Simulation summary

Calculations on the cleavage of the In–N bond by HF in water for the In(OH)2(H2O)-NH2 cluster model of InN (3 additional explicit water molecules, 1 M etchant, pathway in which the metal first binds the incoming group) with ωB97M-V/SMD//B3LYP-D4 (remark: this method missed its lab check; includes the metal's uptake of water; the metal may hold too few waters) yield a ΔG of the reactant complex vs. separated reactants (25 °C) of -32.6 kJ mol⁻¹, a free energy of the In–F bond-forming transition state TS1 relative to the isolated reactants at 25 °C of -9.7 kJ mol⁻¹, a G(intermediate) − G(separated reactants) at 25 °C (bond intact, new non-aqua ligand on the metal) of -41.5 kJ mol⁻¹, a Gibbs energy at 25 °C of the second transition state, where the indium–nitrogen bond breaks, referenced to infinitely separated reactants of 8.2 kJ mol⁻¹ and a ΔG of the product complex vs. separated reactants (25 °C) of -8.4 kJ mol⁻¹.
With ωB97M-V/C-PCM//B3LYP-D4, we obtain for the aqueous cleavage of the B-F bond of [B(OH)3-F]⁻ by water (3 further explicit waters, in pure water, dissociative path) (remark: this method missed its lab check) a ΔG of the reactant complex vs. separated reactants (25 °C) of -4.4 kJ mol⁻¹, a Gibbs energy of the first transition state relative to the separated reactants (B-F breaks, 25 °C) of 30.3 kJ/mol, a free-energy change at 25 °C from the separated reactants to the intermediate with the bond broken and the site left vacant of -4.8 kJ mol⁻¹, a free energy of the second transition state (formation of the B–O bond) relative to the isolated reactants at 25 °C of 32.2 kJ mol⁻¹ and a ΔG of the product complex vs. separated reactants (25 °C) of 30.2 kJ mol⁻¹.
Calculations on the reaction of Si(OH)2F–OSiH3 (model compound for SiO2) with HF and the H3O⁺ ion that cleaves the Si–O linkage in water (extra explicit H2O: 3, etchant: 1 mol/L, preassociated, mechanism: associative) with r2SCAN-D4/SMD//B3LYP-D4 (remark: this method missed its lab check) yield a ΔG of the reactant complex vs. separated reactants (25 °C) of 22.4 kJ mol⁻¹, a ΔG‡(TS1) vs. separated reactants (Si–F formation + H transfer, 25 °C) of 53.2 kJ mol⁻¹, a relative free energy ΔG of the adduct IM1 at 25 °C (separated reactants taken as zero) of 27.6 kJ mol⁻¹, a G(INT2, adduct) − G(separated reactants) at 25 °C of 33.2 kJ mol⁻¹, a ΔG(separated reactants → Si-O cleavage TS3) at 25 °C of 41.5 kJ mol⁻¹ and a ΔG of the product complex vs. separated reactants (25 °C) of 16.4 kJ mol⁻¹.
With r2SCAN-D4/SMD//B3LYP-D4, we obtain for F⁻-induced Si–O scission of SiF3-OSi(NH2)3 (SiON cluster model) in water (1 M etchant, 3 more waters treated explicitly, associative channel) (remark: this method missed its lab check) a ΔG of the reactant complex vs. separated reactants (25 °C) of 30.2 kJ mol⁻¹, a relative free energy ΔG of the adduct IM1 at 25 °C (separated reactants taken as zero) of -27.4 kJ mol⁻¹, a free energy of the second transition state (formation of the Si–O bond) relative to the isolated reactants at 25 °C of -2.5 kJ mol⁻¹, a G(INT2, adduct) − G(separated reactants) at 25 °C of -21.2 kJ mol⁻¹, a Gibbs free energy change at 25 °C from the isolated reactants to the third transition state (transfer of hydrogen) of -23.4 kJ mol⁻¹ and a Gibbs free energy of the third intermediate (adduct) relative to the separated reactants at 25 °C of -35.1 kJ mol⁻¹.
With ωB97M-V/C-PCM//B3LYP-D4, we obtain for the breaking of the Ge–H bond in Ge(OH)3-H by aqueous OH⁻ (1 M etchant, 3 more waters treated explicitly, associative channel) (remark: this method missed its lab check) a ΔG of the reactant complex vs. separated reactants (25 °C) of -2.7 kJ mol⁻¹, a ΔG‡(TS1) vs. separated reactants (Ge–O formation + H transfer, 25 °C) of 17.9 kJ mol⁻¹, a relative free energy ΔG of the adduct IM1 at 25 °C (separated reactants taken as zero) of -2.8 kJ mol⁻¹, a Gibbs energy at 25 °C of the second transition state, where the germanium–hydrogen bond breaks, referenced to infinitely separated reactants of 82.2 kJ mol⁻¹, a Gibbs free energy change at 25 °C from the separated reactants to the second intermediate, with the bond broken and a new group bonded to the central atom of 68.9 kJ mol⁻¹ and a Gibbs free energy change at 25 °C from the isolated reactants to the third transition state (transfer of hydrogen) of 75.9 kJ mol⁻¹.
With PBE0-D3(BJ)/SMD//B3LYP-D4, we obtain for aqueous-phase Si–N bond scission by F⁻/NH4⁺ in the SiN_x model cluster Si(NHSiH3)2(OH)-NHSiH3 (extra explicit H2O: 3, etchant: 1 mol/L, preassociated, mechanism: associative) (remark: this method missed its lab check) a ΔG of the reactant complex vs. separated reactants (25 °C) of 10.5 kJ mol⁻¹, a free energy of the Si–F bond-forming transition state TS1 relative to the isolated reactants at 25 °C of 85.5 kJ mol⁻¹, a Gibbs free energy of the intermediate (adduct) relative to the separated reactants at 25 °C of 28.4 kJ mol⁻¹, a Gibbs energy at 25 °C of the second transition state, where the silicon–nitrogen bond breaks, referenced to infinitely separated reactants of 31.2 kJ mol⁻¹ and a ΔG of the product complex vs. separated reactants (25 °C) of -0.8 kJ mol⁻¹.
Calculations on the H2O2-induced oxidation in water of the Si–Ge linkage in a SiH2(OH)–Ge(GeH3)3 cluster representing SiGe (3 more waters included explicitly, 1 mol dm⁻³ etchant, oxidation proceeds stepwise) with ωB97M-V/SMD//B3LYP-D4 (remark: this method missed its lab check) yield a ΔG of the reactant complex vs. separated reactants (25 °C) of 23.7 kJ mol⁻¹, a relative free energy ΔG of the adduct IM1 at 25 °C (separated reactants taken as zero) of 79.5 kJ mol⁻¹, a G(INT2, adduct) − G(separated reactants) at 25 °C of 37.8 kJ mol⁻¹, a Gibbs energy of the third transition state relative to the separated reactants (Ge-O forms, Si-Ge breaks, O-O breaks and H transfer, 25 °C) of 86.9 kJ/mol and a ΔG of the product complex vs. separated reactants (25 °C) of -423.2 kJ mol⁻¹.
Calculations on Ge–Si oxidation by HO2⁻(aq) in SiGe modeled as the GeH(GeH3)2-SiH3 cluster (3 more waters included explicitly, 1 mol dm⁻³ etchant, oxidation proceeds stepwise) with PBE0-D3(BJ)/SMD//B3LYP-D4 (remark: this method missed its lab check) yield a ΔG of the reactant complex vs. separated reactants (25 °C) of 16.5 kJ mol⁻¹, a free energy of the Si–O bond-forming transition state TS1 relative to the isolated reactants at 25 °C of 35.2 kJ mol⁻¹, a Gibbs energy at 25 °C of intermediate 1 (bond not yet cleaved) with respect to the infinitely separated reactants of 22.7 kJ mol⁻¹, a free energy of INT2 (bond broken, no replacement group bound) with respect to the isolated reactants at 25 °C of 17.9 kJ mol⁻¹, a Gibbs energy of the third transition state relative to the separated reactants (Ge-O forms and O-O breaks, 25 °C) of 50.6 kJ/mol and a ΔG of the product complex vs. separated reactants (25 °C) of -395.5 kJ mol⁻¹.